{"formula": "Ru", "sg": "P6₃/mmc, hexagonal", "case": "random substitution of ruthenium by magnesium, c = 12.0/100 per lattice site", "xc": "GGA-PBEsol", "typical nearest-neighbour Mg–Mg separation [Å]": 2.72, "typical separation of Mg from its nearest Ru neighbour [Å]": 2.65, "typical nearest-neighbour Ru–Ru separation [Å]": 2.59}